Calculated properties

K2CeAcO4 (space group P2/m)
functional: r2SCAN+U shifted to the HSE06 gap
n(0): 1.82
electronic dielectric constant: 3.32
index of refraction at 589 nm: 1.86
birefringence Δn at long wavelengths: 0.083
birefringence at a wavelength of 589 nm: 0.092
Abbe number (νd): 30

Na3Pm2TmSe6 (space group C2/m)
functional: r2SCAN+rVV10 shifted to the HSE06 gap
n(0): 2.38
electronic dielectric constant: 5.67
index of refraction at 589 nm: 2.55
birefringence Δn at long wavelengths: 0.138
birefringence at a wavelength of 589 nm: 0.188
Abbe number (νd): 10

In2Te2S (space group I41md)
functional: r2SCAN+rVV10 shifted to the HSE06 gap
n(0): 2.46
electronic dielectric constant: 6.05
index of refraction at 589 nm: 2.89
birefringence Δn at long wavelengths: 0.027
birefringence at a wavelength of 589 nm: 0.297
energy at which direct absorption first reaches 1 per micrometre: 1.96 eV

RaBeSiO4 (space group Cm)
functional: r2SCAN shifted to the HSE06 gap
n(0): 1.67
electronic dielectric constant: 2.78
index of refraction at 589 nm: 1.68
birefringence Δn at long wavelengths: 0.007
birefringence at a wavelength of 589 nm: 0.008
Abbe number (νd): 70

MgNb4VO12 (space group P1)
functional: r2SCAN+U shifted to the HSE06 gap
n(0): 2.45
electronic dielectric constant: 6.00
index of refraction at 589 nm: 2.36
birefringence Δn at long wavelengths: 0.219
birefringence at a wavelength of 589 nm: 0.580
energy at which direct absorption first reaches 1 per micrometre: 1.53 eV

Na2AgYCl6 (space group R3)
functional: r2SCAN+rVV10 shifted to the HSE06 gap
n(0): 1.72
electronic dielectric constant: 2.97
index of refraction at 589 nm: 1.75
birefringence Δn at long wavelengths: 0.004
birefringence at a wavelength of 589 nm: 0.004
Abbe number (νd): 39

Pb2GdSbO6 (space group C2/m)
functional: r2SCAN shifted to the HSE06 gap
n(0): 2.26
electronic dielectric constant: 5.11
index of refraction at 589 nm: 2.34
birefringence Δn at long wavelengths: 0.012
birefringence at a wavelength of 589 nm: 0.017
Abbe number (νd): 21

double half-Heusler Ti2FeNiSb2 (space group I-42d)
functional: r2SCAN shifted to the HSE06 gap
n(0): 4.37
electronic dielectric constant: 19.1
index of refraction at 589 nm: 5.95
birefringence Δn at long wavelengths: 0.045
birefringence at a wavelength of 589 nm: 0.374
energy at which direct absorption first reaches 1 per micrometre: 1.52 eV

CsZnAcF6 (space group Imma)
functional: r2SCAN shifted to the HSE06 gap
n(0): 1.50
electronic dielectric constant: 2.24
index of refraction at 589 nm: 1.51
birefringence Δn at long wavelengths: 0.008
birefringence at a wavelength of 589 nm: 0.008
Abbe number (νd): 92

Zn4Te3Se (space group P-43m)
functional: r2SCAN+rVV10 shifted to the HSE06 gap
n(0): 2.68
electronic dielectric constant: 7.16
index of refraction at 589 nm: 3.00
energy at which direct absorption first reaches 1 per micrometre: 2.12 eV
theoretical energy difference ΔE (absorption onset minus band gap): 0.04 eV
energy at which direct absorption first reaches 10 per micrometre: 3.37 eV

marcasite-type OsTe2
functional: r2SCAN shifted to the HSE06 gap
n(0): 3.85
electronic dielectric constant: 14.8
index of refraction at 589 nm: 4.80
birefringence Δn at long wavelengths: 0.335
birefringence at a wavelength of 589 nm: 0.736
energy at which direct absorption first reaches 1 per micrometre: 1.81 eV

CsMnCr(CN)6 (space group F-43m)
functional: r2SCAN shifted to the HSE06 gap
n(0): 1.60
electronic dielectric constant: 2.57
index of refraction at 589 nm: 1.63
Abbe number (νd): 31
energy at which direct absorption first reaches 1 per micrometre: 4.81 eV
theoretical energy difference ΔE (absorption onset minus band gap): 1.66 eV

GaAlTe2 (space group P-6m2)
functional: r2SCAN+rVV10 shifted to the HSE06 gap
n(0): 2.85
electronic dielectric constant: 8.12
index of refraction at 589 nm: 3.19
birefringence Δn at long wavelengths: 0.149
birefringence at a wavelength of 589 nm: 0.136
energy at which direct absorption first reaches 1 per micrometre: 2.42 eV

RaTi(PO4)2 (space group C2/m)
functional: r2SCAN shifted to the HSE06 gap
n(0): 1.78
electronic dielectric constant: 3.16
index of refraction at 589 nm: 1.81
birefringence Δn at long wavelengths: 0.051
birefringence at a wavelength of 589 nm: 0.062
Abbe number (νd): 29

BaLu2O4 (space group Cmcm)
functional: r2SCAN shifted to the HSE06 gap
n(0): 1.97
electronic dielectric constant: 3.89
index of refraction at 589 nm: 2.00
birefringence Δn at long wavelengths: 0.048
birefringence at a wavelength of 589 nm: 0.054
Abbe number (νd): 44

C15H13MnN2O4 (space group P-1)
functional: r2SCAN+rVV10 shifted to the HSE06 gap
n(0): 1.89
electronic dielectric constant: 3.57
index of refraction at 589 nm: 1.98
birefringence Δn at long wavelengths: 0.304
birefringence at a wavelength of 589 nm: 0.361
Abbe number (νd): 11

Y2W2O7 (space group C2/m)
functional: r2SCAN+U shifted to the HSE06 gap
n(0): 2.35
electronic dielectric constant: 5.50
index of refraction at 589 nm: 2.19
birefringence Δn at long wavelengths: 0.059
birefringence at a wavelength of 589 nm: 0.292
energy at which direct absorption first reaches 1 per micrometre: 1.19 eV

Ca2Te3O8 (space group C2/c)
functional: r2SCAN shifted to the HSE06 gap
n(0): 1.83
electronic dielectric constant: 3.34
index of refraction at 589 nm: 1.87
birefringence Δn at long wavelengths: 0.119
birefringence at a wavelength of 589 nm: 0.134
Abbe number (νd): 29

RbMg4Bi2As (space group P4/mmm)
functional: r2SCAN+rVV10 shifted to the HSE06 gap
n(0): 3.03
electronic dielectric constant: 9.19
index of refraction at 589 nm: 3.59
birefringence Δn at long wavelengths: 0.105
birefringence at a wavelength of 589 nm: 0.059
energy at which direct absorption first reaches 1 per micrometre: 1.19 eV

C13H12N4O (space group P-1)
functional: r2SCAN+rVV10 shifted to the HSE06 gap
n(0): 1.84
electronic dielectric constant: 3.39
index of refraction at 589 nm: 1.92
birefringence Δn at long wavelengths: 0.429
birefringence at a wavelength of 589 nm: 0.538
Abbe number (νd): 13

Cs3SiF7 (space group P4/mbm)
functional: r2SCAN shifted to the HSE06 gap
n(0): 1.48
electronic dielectric constant: 2.20
index of refraction at 589 nm: 1.49
birefringence Δn at long wavelengths: 0.001
birefringence at a wavelength of 589 nm: 0.001
Abbe number (νd): 95

CsKVS3 (space group C2/m)
functional: r2SCAN+rVV10 shifted to the HSE06 gap
n(0): 2.12
electronic dielectric constant: 4.47
index of refraction at 589 nm: 2.34
birefringence Δn at long wavelengths: 0.308
birefringence at a wavelength of 589 nm: 0.569
energy at which direct absorption first reaches 1 per micrometre: 2.14 eV

KFeAlH6 (space group P312)
functional: r2SCAN shifted to the HSE06 gap
n(0): 1.85
electronic dielectric constant: 3.43
index of refraction at 589 nm: 1.90
birefringence Δn at long wavelengths: 0.147
birefringence at a wavelength of 589 nm: 0.172
Abbe number (νd): 25

Li2CuN (space group Pnma)
functional: r2SCAN shifted to the HSE06 gap
n(0): 2.85
electronic dielectric constant: 8.10
index of refraction at 589 nm: 2.92
birefringence Δn at long wavelengths: 0.573
birefringence at a wavelength of 589 nm: 0.755
energy at which direct absorption first reaches 1 per micrometre: 1.24 eV

Rb2PaI2Cl4 (space group I4/mmm)
functional: r2SCAN+rVV10 shifted to the HSE06 gap
n(0): 1.73
electronic dielectric constant: 2.98
index of refraction at 589 nm: 1.75
birefringence Δn at long wavelengths: 0.048
birefringence at a wavelength of 589 nm: 0.055
Abbe number (νd): 39

TlAu(IO3)4 (space group C2)
functional: r2SCAN shifted to the HSE06 gap
n(0): 2.10
electronic dielectric constant: 4.41
index of refraction at 589 nm: 2.18
birefringence Δn at long wavelengths: 0.201
birefringence at a wavelength of 589 nm: 0.231
Abbe number (νd): 19

Rb2CeSm2Se6 (space group C2/m)
functional: r2SCAN+rVV10 shifted to the HSE06 gap
n(0): 2.30
electronic dielectric constant: 5.28
index of refraction at 589 nm: 2.60
birefringence Δn at long wavelengths: 0.243
birefringence at a wavelength of 589 nm: 0.475
energy at which direct absorption first reaches 1 per micrometre: 2.30 eV

ErCuS2 (space group Pnma)
functional: r2SCAN shifted to the HSE06 gap
n(0): 2.58
electronic dielectric constant: 6.65
index of refraction at 589 nm: 2.78
birefringence Δn at long wavelengths: 0.119
birefringence at a wavelength of 589 nm: 0.177
energy at which direct absorption first reaches 1 per micrometre: 2.97 eV

PbSiF6 (space group R-3m)
functional: r2SCAN shifted to the HSE06 gap with spin–orbit coupling
n(0): 1.62
electronic dielectric constant: 2.64
index of refraction at 589 nm: 1.64
birefringence Δn at long wavelengths: 0.036
birefringence at a wavelength of 589 nm: 0.038
Abbe number (νd): 54

LiZnPS4 (space group I-4)
functional: r2SCAN shifted to the HSE06 gap
n(0): 2.16
electronic dielectric constant: 4.68
index of refraction at 589 nm: 2.24
birefringence Δn at long wavelengths: 0.064
birefringence at a wavelength of 589 nm: 0.066
Abbe number (νd): 22

FrNbF6 (space group P42/mcm)
functional: r2SCAN shifted to the HSE06 gap
n(0): 1.48
electronic dielectric constant: 2.19
index of refraction at 589 nm: 1.49
birefringence Δn at long wavelengths: 0.000
birefringence at a wavelength of 589 nm: 0.000
Abbe number (νd): 59

Cs3Rb4NaCl8 (space group R-3m)
functional: r2SCAN+rVV10 shifted to the HSE06 gap
n(0): 1.56
electronic dielectric constant: 2.45
index of refraction at 589 nm: 1.58
birefringence Δn at long wavelengths: 0.000
birefringence at a wavelength of 589 nm: 0.000
Abbe number (νd): 48